DFT results

C2 Cd1 Fe1 O6 (space group R-3) (spins ferromagnetic) was studied in r2SCAN meta-GGA, where its net magnetization equals 0.40 μB per atom.
Er1 La1 Li2 Si2 (space group P-3m1) (on the lattice of LaErCu2Si2) was studied in DFT (PBEsol), where its net magnetization equals 0.46 μB per atom.
Cl2 Mn1 (space group P4/nbm) was studied in DFT-LDA, where its net magnetization equals 0.00 μB per atom.
Co1 Cu2 Ir1 Ni2 (space group C2/m) (on the lattice of CoIrPt2Cu2) was studied in PBEsol+SOC, where its net magnetization equals 0.52 μB per atom.
Within r2SCAN meta-GGA, Fe4 Ir1 (space group I4/m) (+2.4% biaxial strain in the (100) plane, other dimensions held) is found to have a net magnetization of 2.39 μB per atom.
Within DFT (PBEsol), Mg3 O4 V1 (space group Cmmm) is found to have a net magnetization of 0.00 μB per atom.
Within r2SCAN meta-GGA, ScMn2B6 (space group Immm) (on the lattice of YMn2B6) is found to have a net magnetization of 0.40 μB per atom.
Fe1 O6 Pb2 Zn1 (space group R3) (+3% uniaxial strain along [0001], other dimensions held) was studied in HSE06 hybrid DFT, where its net magnetization equals 0.40 μB per atom.
infinite-layer CaFeO₂ (space group P4/mmm) was studied in TPSS, where its net magnetization equals 0.77 μB per atom.
Within r2SCAN meta-GGA, In1 Ni2 Pd1 (space group P4/mmm) (+2% biaxial strain in the (001) plane) is found to have a net magnetization of 0.20 μB per atom.
Within DFT (PBEsol), CoCu (space group P-6m2) (at 2 GPa) is found to have a net magnetization of 0.76 μB per atom.
ordered Hf₀.₇₅Zr₀.₂₅Fe₂ (space group R3m) was studied in DFT (PBEsol), where its net magnetization equals 1.00 μB per atom.
Within DFT-LDA, Ti2Ag2CoCuAl2 (space group P-4m2) is found to have a net magnetization of 0.00 μB per atom.
Al1 Ca2 Ir1 O6 (space group C2/m) was studied in TPSS, where its net magnetization equals 0.00 μB per atom.
Within DFT (PBEsol), Co4 Cu1 Ni2 Pt1 (space group P4mm) is found to have a net magnetization of 1.05 μB per atom.
Within rVV10, PuAl3 (space group Pm-3m) is found to have a net magnetization of 0.00 μB per atom.
Within rMS-RPBEl, Ag1 Co1 Cu1 Ir1 (space group Pmm2) is found to have a net magnetization of 0.58 μB per atom.
brownmillerite Sr₂Fe₂O₅ (space group Pbcm) was studied in r2SCAN+rVV10, where its net magnetization equals 1.05 μB per atom.
Ba2 Mn1 O6 U1 (space group Fm-3m) was studied in optB88-vdW+U (remark: doubtful: the cell isn't fully relaxed), where its net magnetization equals 0.29 μB per atom.
Ag1 Gd1 O1 Se1 (space group P4/nmm) was studied in r2SCANh, where its net magnetization equals 1.75 μB per atom.
Within PBEsol+SOC, Be1 Mn2 Se2 Te1 (space group P3m1) (remark: not the ground state) is found to have a net magnetization of 1.66 μB per atom.
Within r2SCAN meta-GGA, Fe1 Ir1 Ta1 Ti1 (space group F-43m) is found to have a net magnetization of 0.41 μB per atom.
Mn3 Nb1 Zn8 (space group P3m1) was studied in DFT (PBEsol), where its net magnetization equals 0.65 μB per atom.
2H-CuCrO₂ (spins up-down-up-down) was studied in WC, where its net magnetization equals 0.00 μB per atom.